Computed values

1. HfO2 (P42/nmc), -3.6% biaxial strain in the (001) plane: DFT (PBEsol) (remark: doubtful: two programs disagree under PBEsol) mean lattice thermal conductivity at 300 K 9.026 W/(m K), lattice thermal conductivity across the c axis at 300 K 10.43 W/(m K), mean lattice thermal conductivity at 300 K with a single isotope of each element 9.043 W/(m K); vs measured: unstrained HfO2 (phase not stated): thermal conductivity = 1.67 W/(m K) (311 K)